First-principles data

Formula; Symmetry; Case; Method; Remark; Result
PdZrAs₂(100) slab; P4/nmm; 5.8 Å film; PBEsol; -; E_surf 1.43 J/m^2
B11 TiAu; P4/nmm; indium substitutional on titanium, 1 in 16; PBEsol; -; energy of substitution 0.92 eV
NiAl3; Pnma; Pt substituting for Ni, 1 in 8; HISS; -; DOS within ~0.4 eV of EF 0.216 states/eV per atom
Sc₃RuCo₂Sn₃(101̄0) slab; P6̄2m; 12.8 Å film; HSE06; doubtful: it includes the strain energy of another functional's geometry; E_surf 1.39 J/m^2
Ir₅Co₄(100) slab; I4/mmm; 7.8 Å film; r2SCAN; not the ground state; E_surf 2.72 J/m^2
CaPbSn2Te2S2; Imma; -; r2SCAN; doubtful: the gap is so narrow that the bands may be inverted; CBM effective mass 0.17 m_e
CoNi₂B(110) slab; Cmcm; 10.3 Å film; PBEsol; -; net spin moment 0.39 Bohr magnetons per atom
Sc6AgTe2; P-62m; neutral Ag-on-Sc antisite (4-fold site), 27-atom cell; r2SCAN+SOC; -; DOS within ~0.4 eV of EF 0.939 states/eV per atom
AuN₂Te; P1̄; -; OFR2; -; CBM effective mass 0.77 m_e
Zn₄Se₃Te; Amm2; neutral zinc antisite on the tellurium site, 32-atom cell; r2SCAN; -; "average outward relaxation of the first-neighbor shell around the defect -0.072 Å; max. displacement of host atoms 0.106 Å"
Ni5GeS2; I4/mmm; Br substituting for S, 1 in 8; rVV10; -; "DOS within ~0.4 eV of EF 0.682 states/eV per atom; spin polarization near the Fermi level 0.09 %; largest atomic spin magnetic moment 0.039 μB"
Ni₄Cu₃Al₇; Amm2; cadmium substitutional on copper (site 2 of 3), 16.7% Cd; r2SCAN; -; DOS within ~0.4 eV of EF 0.272 states/eV per atom